Simulation summary

| Formula | Space group | System | Method | Remark | Result |
|---|---|---|---|---|---|
| BiCoS3 | P4mm | +2% uniaxial strain along [001] | DFT-PBEsol | doubtful | lattice constant c 5.996 Å |
| ScInO3 | R3c | -1.5% biaxial strain in the (10-10) plane | DFT-PBEsol | - | lattice constant c 14.22 Å; density 5.748 g/cm³; mean distance to the nearest neighbour 2.062 Å; shortest distance from O to its first shell of neighbours 2.041 Å; longest distance from O to its first shell of neighbours 2.282 Å; strain normal to the (10-10) plane 1.441 % |